Calculated properties

formula, symmetry, case, functional, theoretical energy gap [eV], lab value
SrPbTeO6, P312, [0001]–[11-20] shear strain: +4.5%, r²SCAN+rVV10, 2.34, -
HfNi2Si2, I4/mmm, +1% uniaxial strain along [001], HSE06 hybrid DFT, 0.00, -
Mg5ZnO6, P-3m1, under 20 GPa pressure, GLLB-SC, 6.94, -
SiC, Pnnm, under 3 GPa pressure, HLE16, 1.10, "SiC (6H, P63mc) at ambient pressure: band gap 3.02 eV"
TlSe-type InGaTe2, I4/mcm, +1% biaxial strain in the (110) plane, rev-vdW-DF2, 0.00, -
Sb2Se3, P-3m1, -, r²SCAN-L, 0.26, "Sb2Se3 (phase not stated): band gap 1.2 eV (direct, approximate value)"
AgPt2Cu, Pmmm, -, HSE06 hybrid DFT, 0.00, -
MoN2, P63/mmc, under 2.5 GPa pressure, DFT (PBEsol), 1.08, -
ordered Mg0.5Hg0.5S0.75Se0.25, R3m, (11-20) plane strained biaxially by -2%, HSE06 hybrid DFT, 1.09, -
W4Ru, I4/m, -, r²SCAN+SOC, 0.00, -
LaIrSiO, P4/nmm, -, DFT-LDA, 0.00, -
Ti4Zn, I4/mmm, (100) plane strained biaxially by +2.4%, r2SCAN meta-GGA, 0.00, -